A neutral scandium-on-magnesium antisite (Sc(Mg)) in tetragonal MnSc2Mg (P4/mmm) (32-atom supercell) was studied in HSE06 (remark: doubtful), where its total spin magnetic moment of the cell equals 23.2 μB. Substitutional phosphorus on the sulfur site (P(S)) in hexagonal TlYSSe (P6_3mc) (1 of 8 replaced) was studied in r²SCAN (remark: doubtful: the moment doesn't fit the electron count, so bands are partly filled on this k-mesh), where its total spin magnetic moment of the cell equals 0.887 μB and its maximum spin magnetic moment on a single atom equals 0.303 μB. Substitutional oxygen on the chlorine site (O(Cl)) (next to 1 Mn) in tetragonal dirubidium manganese tetrachloride (Rb2MnCl4) (I4/mmm) (1 of 16 replaced) was studied in r2SCAN+rVV10, where its total spin magnetic moment of the cell equals 1 μB and its maximum spin magnetic moment on a single atom equals 4.524 μB. Within r2SCAN+D3(BJ), a neutral tellurium-on-indium antisite (Te(In)) (site 2 of 7) in trigonal GaIn7Te3Se5 (P3m1) (48-atom supercell) is found to have a total spin magnetic moment of the cell of 1 μB and a maximum spin magnetic moment on a single atom of 0.358 μB. Ba substituting for Cs in CsCaAt3 (P63/mmc) (1 in 6) was studied in HISS (remark: doubtful), where its total spin magnetic moment of the cell equals 1 μB. Neutral interstitial hydrogen (H(i)) in orthorhombic CrTi3N4 (Pmmm) (32-atom supercell) was studied in PBEsol (remark: doubtful), where its total spin magnetic moment of the cell equals 7.811 μB. Within r2SCAN+rVV10, substitutional antimony on the titanium site (Sb(Ti)) in triclinic TiTl3OF5 (P1) (1 of 4 replaced) is found to have a total spin magnetic moment of the cell of 1 μB and a maximum spin magnetic moment on a single atom of 0.167 μB. Substitutional bismuth on the tellurium site (Bi(Te)) (site 1 of 2) in rhombohedral In4Te2SeS (R3m) (1 of 8 replaced) was studied in optPBE-vdW (remark: doubtful), where its total spin magnetic moment of the cell equals 0.482 μB and its maximum spin magnetic moment on a single atom equals 0.130 μB. Substitutional rhodium on the cobalt site (Rh(Co)) in L12-ordered Pt3Co (1 of 8 replaced) was studied in HSE12s (remark: doubtful), where its total spin magnetic moment of the cell equals 29.02 μB. Within r²SCAN, substitutional tin on the selenium site (Sn(Se)) in zincblende mercury(II) selenide (6.25% Sn substitution) (remark: doubtful: the moment doesn't fit the electron count, so bands are partly filled on this k-mesh) is found to have a total spin magnetic moment of the cell of 0.963 μB and a maximum spin magnetic moment on a single atom of 0.141 μB. Within PBEsol, substitutional lead on the thallium site (Pb(Tl)) in trigonal TlHgCsCl6 (P312) (1 of 6 replaced) is found to have a total spin magnetic moment of the cell of 1 μB and a maximum spin magnetic moment on a single atom of 0.199 μB. Substitutional manganese on the iron site (Mn(Fe)) in trigonal Fe2NaK3O8 (P-3m1) (1 of 4 replaced) was studied in PBEsol+U, where its total spin magnetic moment of the cell equals 7 μB and its maximum spin magnetic moment on a single atom equals 1.648 μB.